Task: estimate the GGA-PBEsol result for the band of the twist of SiH2 bonded to Cl and O (one mode per cell) at the reacting site after the step O-SiMe3* + SiH2Cl2 → O-SiH2Cl* + SiMe3Cl (earlier: SiMe3(NMe2) binds at O-H and loses NMe2 as HNMe2) on α-cristobalite SiO2(101) surface with 4.9 single silanol groups per nm² (1.6 nm² cell) (remark: not checked against measurements; the product may have lower forms).
Answer: IR intensity per cell with the field normal to the surface 0.7 km/mol